DFT results

- Al2 Ga1 Gd2 [Fdd2, #43]: PBE+U heat of formation -0.47 eV/atom
- PbMg4S5 [I4/mmm]: LDA heat of formation -1.26 eV/atom